Simulation summary

| Crystal | System | Functional | Remark | Fermi contact term for ⁶⁹Ga [MHz] | b(⁶⁹Ga) (axial hf term, A∥ = a + 2b) [MHz] |
|---|---|---|---|---|---|
| GaN | iron–oxygen defect pair (Fe(Ga)–O(N)), charge 0, spin 2, about Cs symmetry, nucleus: Ga with 4 N at 1.90 to 1.96 Å, 3.28 Å from the atom with the most spin | PBEsol on HSE06 geometries | the isotropic part lacks core polarization | -7.68 | 0.53 |